Q: What does GGA-PBEsol give for Ti3SiO8 (space group P2/m) (ε_biax = -2.4% in the (001) plane)?
A: The unit cell dimension a is 4.383 angstrom, the unit-cell edge length b is 2.804 angstrom, the length of lattice vector c is 9.297 angstrom, the calculated density is 4.355 g/cm³, the average nearest-neighbor distance is 1.856 angstrom and the shortest Ti nearest-neighbour distance is 1.890 angstrom.